{"compound": "Zn monomer at an A step (square microfacet) on Rh(111)", "method": "DFT-PBEsol", "remark": "the same calculation in r2SCAN+rVV10 missed its lab check on barriers", "Ed on the upper terrace (hop mechanism) [eV]": 0.112, "Ed for hopping along the lower side of the step edge [eV]": 0.477, "interlayer hopping barrier Ea, upper step edge → lower terrace [eV]": 0.287, "ESB for a descending hop (descent transition state relative to terrace transition state) [eV]": 0.208, "descent saddle-point energy for the exchange mechanism, relative to the upper-edge adsorption site [eV]": 0.805, "Ehrlich–Schwoebel barrier for exchange (step-descent saddle energy minus terrace saddle energy) [eV]": 0.725}